{"compound": "LiTaO3", "space_group": "Cmcm", "system": "(010) face, t_film = 15.1 Å", "method": "MACE-MPA-0+D3(BJ) (machine-learned potential)", "surface energy γ [J m⁻²]": 2.86}
{"compound": "SrPd2Ge2", "space_group": "I4/mmm", "system": "(100) face, t_film = 6.6 Å", "method": "r2SCAN+rVV10", "remark": "doubtful: it includes the strain energy of another functional's geometry", "surface energy γ [J m⁻²]": 1.15}
{"compound": "Mg2LaPd", "space_group": "Cmcm", "system": "(110) face, t_film = 11.9 Å", "method": "rev-vdW-DF2", "remark": "doubtful: it includes the strain energy of another functional's geometry", "surface energy γ [J m⁻²]": 1.12}
{"compound": "B2PSb", "space_group": "R3m", "system": "(11-20) face, t_film = 6.9 Å", "method": "HSE06", "remark": "doubtful: it includes the strain energy of another functional's geometry", "surface energy γ [J m⁻²]": 1.19}
{"compound": "Hf2NbAg", "space_group": "P4/mmm", "system": "(110) face, t_film = 9.5 Å", "method": "r2SCAN+D3(BJ)+SOC", "remark": "doubtful: it includes the strain energy of another functional's geometry", "surface energy γ [J m⁻²]": 2.24}
{"compound": "Mg2B", "space_group": "C2/m", "system": "(010) surface, 9.4 Å film", "method": "r2SCAN+rVV10", "remark": "doubtful: it includes the strain energy of another functional's geometry", "surface energy γ [J m⁻²]": 1.37}
{"compound": "ordered Zr0.5Ti0.5As", "space_group": "R3m", "system": "(11-20) face, t_film = 7.3 Å", "method": "BLYP", "remark": "doubtful: it includes the strain energy of another functional's geometry", "surface energy γ [J m⁻²]": 1.04}
{"compound": "Pd8InAl2", "space_group": "C2/m", "system": "(100) surface, 19.3 Å film", "method": "HSE12", "remark": "doubtful: it includes the strain energy of another functional's geometry", "surface energy γ [J m⁻²]": 1.61}
{"compound": "Eu5Pd2", "space_group": "C2/c", "system": "(100) surface, 8.2 Å film", "method": "PET-OMat-S (machine-learned potential)", "surface energy γ [J m⁻²]": 0.44}
{"compound": "Y2SiSe", "space_group": "I41/amd", "system": "(101) surface, 10.3 Å film", "method": "MACE-MPA-0 (machine-learned potential)", "surface energy γ [J m⁻²]": 0.96}
{"compound": "TiRu5Si4", "space_group": "P4/mmm", "system": "(101) face, t_film = 5.8 Å", "method": "HISS", "remark": "doubtful: it includes the strain energy of another functional's geometry", "surface energy γ [J m⁻²]": 2.99}
{"compound": "LiTl2GaF6", "space_group": "P-3m1", "system": "(11-20) surface, 11.7 Å film", "method": "r2SCAN+SOC", "remark": "doubtful: it includes the strain energy of another functional's geometry", "surface energy γ [J m⁻²]": 0.12}
{"compound": "PdTl2", "space_group": "I4/mcm", "system": "(101) face, t_film = 10.9 Å", "method": "HSEsol+SOC", "remark": "doubtful: it includes the strain energy of another functional's geometry", "surface energy γ [J m⁻²]": 0.65}
{"compound": "Zr2C", "space_group": "R-3m", "system": "(11-20) face, t_film = 6.6 Å", "method": "LDA", "remark": "doubtful: it includes the strain energy of another functional's geometry", "surface energy γ [J m⁻²]": 2.73}
{"compound": "Au5Zn2Al2", "space_group": "C2/m", "system": "(001) surface, 15.5 Å film", "method": "PBEsol", "remark": "doubtful: the cells may differ in a second way, such as a distortion that only some of them made, so their differences needn't come from the stated change", "surface energy γ [J m⁻²]": 0.81}
{"compound": "RbNa2TaSe4", "space_group": "I-42m", "system": "(100) face, t_film = 7.5 Å", "method": "r2SCAN+D3(BJ)", "surface energy γ [J m⁻²]": 0.30}